First-principles data

1. tetragonal Al2BP3 (I-4m2): DFT (r2SCAN) lattice constant a 3.609 Å, lattice constant c 16.01 Å, density 2.512 g/cm³, mean distance to the nearest neighbour 2.208 Å, shortest distance from B to its first shell of neighbours 2.103 Å, longest distance from B to its first shell of neighbours 2.103 Å
2. orthorhombic Ga4InAs4Sb (Imm2): DFT (PBEsol) volume 25 Å³/atom